First-principles data

r²SCAN predicts that tetragonal Sc₂FeAuC (P4/mmm, tetragonal) has a Fermi-level density of states of 0.30 per eV per atom.
r²SCAN predicts that orthorhombic PdPt₄ (Immm, orthorhombic) has a Fermi-level density of states of 1.60 per eV per atom.